Computed values

## InGeTe in R-3m, #166
r2SCAN+rVV10 results
bulk modulus: 29 GPa

## SrMg4Ge3 in P4/mmm, #123
DFT-r2SCAN results
bulk modulus: 53 GPa